r²SCAN gives monoclinic ordered GeTe₀.₅Se₀.₅ [P2₁/m] a volume of 26.2 Å^3/atom. r²SCAN gives monoclinic Sc₂Ti₂O₇ [C2/m] a κ_ph,a (300 K, r2SCAN BTE) of 7.76 W/(m·K), a b-axis κ_l at room temperature obtained by solving the BTE with the r²SCAN functional of 6.42 W/(m·K), a c-axis phonon thermal conductivity κ_ph at room temperature (Boltzmann transport equation, r²SCAN meta-GGA) of 6.64 W/(m·K), a phonon MFP at 50% of cumulative κ_L at room temperature from the Boltzmann transport equation with r2SCAN of 42.5 nm, an average lattice thermal conductivity κ_L at room temperature without isotope scattering (Boltzmann transport equation, r2SCAN) of 6.94 W/(m·K) and a four-phonon (4ph) share of scattering among the phonons responsible for heat transport at room temperature from the Peierls–Boltzmann equation in r2SCAN of 13.2 %. r²SCAN predicts that trigonal Rb₂Sc₄O₇ [P3̄1m] has a mass per unit volume of 4.05 g cm⁻³, an energy relative to the most stable decomposition products of 31 meV atom⁻¹ and an E_coh per atom of 6.16 eV atom⁻¹. r2SCAN+DMFT at 600 K with a fixed double counting, paramagnetic, with an assumed rate for phonons predicts that orthorhombic TbFe₆Ga₆ [Immm] has a ρ(T = 600 K) calculated within DMFT of 145 micro-ohm cm and a paramagnetic DMFT Seebeck coefficient at 600 K of -6 uV/K.